| compound | symmetry | system | functional | remark | result |
|---|---|---|---|---|---|
| cubic diamond (C) | - | +5.4% shear strain between [110] and [001] | MEAM (force field) | - | strain energy E$_s$ 23.45 meV/atom; shear stress τ 24.71 GPa |
| O$_4$SnZr | Cmmm, orthorhombic | -3% biaxial strain in the (010) plane | rigid-ion Morse (force field) | without LO-TO splitting | highest Γ-point phonon frequency 980 cm-1 |
| TaTiW | Imma, orthorhombic | -2.4% uniaxial strain along [001] | DFT (PBEsol) | - | unit-cell parameter a 5.188 Å; cell parameter along the b axis 5.318 Å; c 7.187 Å; mass per unit volume 13.82 g/cm^3; average nearest-neighbor distance 2.719 Å; d$_{min}$(Ta–first shell) 2.988 Å |
| AlBiNi$_3$ | P$\bar{6}$m2, hexagonal | - | DFT (PBE) | - | mass per unit volume 8.803 g/cm^3; average nearest-neighbor distance 2.429 Å; unit-cell parameter a 4.250 Å; c 4.970 Å; average Al-site bond length (8 nearest neighbors) 2.666 Å |
| Br$_3$CsTi | P6$_3$/mmc, hexagonal | +3% uniaxial strain along [1-100] | revPBE | - | net magnetic moment μ 0.3 μB/atom |
| SnTe$_4$V | P3m1, trigonal | spins ferromagnetic | HSE06 hybrid DFT | - | net magnetic moment μ 0.3 μB/atom |
| rock-salt CrN | Fm$\bar{3}$m, cubic | - | AM05 | not the ground state; doubtful | longitudinal wave speed c$_L$ in a polycrystal 7.815 km/s; transverse sound velocity v$_t$ of the polycrystalline aggregate 4.067 km/s; Debye temperature from elastic constants 671.4 K |
| MoN$_2$V | P$\bar{6}$m2, hexagonal | +2% biaxial strain in the (0001) plane | DFT (PBEsol) | without LO-TO splitting | highest Γ-point phonon frequency 619 cm-1 |
| Pd3Ni3Sn2 | Pmm2 | - | DFT (PBEsol) | - | V/N 14 Å^3/atom |
| B$_2$FeNi | Amm2, orthorhombic | +0.75% uniaxial strain along [100] | DFT (PBE) | - | V/N 8 Å^3/atom |
| TaNbRu2 | P4/mmm | -3.6% biaxial strain in the (001) plane | PET-OMat-S (machine-learned potential) | without LO-TO splitting | highest Γ-point phonon frequency 198 cm-1 |
| Ga$_4$S$_3$Se | P3m1, trigonal | +1.5% biaxial strain in the (0001) plane | PET-OMat-S+D3(BJ) (machine-learned potential) | - | min. optical phonon freq. at Γ (imag. as negative) 21.26 cm-1 |
| TaNbP2 | Pmm2 | - | r²SCAN+rVV10 | - | E$_{form}$ -1.1 eV/atom |
| baddeleyite-type NbNO | P21/c | -1.5% biaxial strain in the (001) plane | DFT (PBE) | - | electron effective mass 0.83 mₑ |
| PtS$_2$ | P$\bar{3}$m1, trigonal | - | GFN1-xTB (tight binding) | - | min. optical phonon freq. at Γ (imag. as negative) -232.5 cm-1 |
| GeSi$_7$ | I$\bar{4}$2m, tetragonal | - | HSE06@PBE | - | calculated band-gap energy 1.0 eV |